DFT results

Fr2KCl3 [P-3m1] | TPSS | theoretical Eg 4.87 eV
Zn₃Au₂Nb(1 1 0) surface [P4/mmm], 8.1 Å thick layer | DFT-HSE06 | theoretical Eg 0.00 eV
SnAuYCa(1 1 0) surface [F4̄3m], 7.8 Å thick layer | DFT-r2SCAN | surface energy per unit area 0.75 J m⁻²
As2S5 [C2/c], I substituting for S (site 2 of 3), 1 in 20 | r2SCAN+D3(BJ) | total spin magnetic moment of the cell 1 μB | largest local spin magnetic moment μ_spin 0.168 μB